| Formula | Case | Method | Remark | Result |
|---|---|---|---|---|
| baddeleyite-type hafnium(IV) oxide | hydrogen-zirconium pair (H_i–Zr_Hf), charge state -1 | DFT (r2SCAN) | such values missed their lab check | O 1s binding energy shift from the defect-free crystal in the initial-state approximation, for one atom 1.9 Å from the defect centre (lower value of 2 site types at this distance) -0.38 eV; O 1s BE(defective) − BE(pristine), initial state only, single atom, higher-valued of 2 kinds of site at 1.9 Å from the defect centre -0.13 eV; O 1s binding energy shift relative to defect-free bulk in the initial-state approximation (single atom 2.0 Å from the defect centre) -0.51 eV; O 1s binding energy shift relative to defect-free bulk in the initial-state approximation (single atom 2.3 Å from the defect centre) -0.11 eV; O 1s binding energy shift relative to defect-free bulk in the initial-state approximation (single atom 2.8 Å from the defect centre) -0.27 eV; O 1s binding energy shift from the defect-free crystal in the initial-state approximation, for one atom 3.0 Å from the defect centre (lower value of 2 site types at this distance) -0.33 eV |
| low quartz (silicon(IV) oxide) | substitutional arsenic impurity at the silicon site, charge state -1 | DFT (r2SCAN) | such values missed their lab check | O 1s binding energy shift from the defect-free crystal in the initial-state approximation, for one atom 3.6 Å from the defect centre (lower value of 2 site types at this distance) -0.93 eV; O 1s BE(defective) − BE(pristine), initial state only, single atom, higher-valued of 2 kinds of site at 3.6 Å from the defect centre -0.84 eV; initial-state ΔE_B(O 1s) w.r.t. perfect crystal (avg. of 2 atoms at r = 3.8 Å from defect center, lower-valued of 2 site types at this r) -1.02 eV; O 1s BE(defective) − BE(pristine), initial state only, single atom, higher-valued of 2 kinds of site at 3.8 Å from the defect centre -0.55 eV |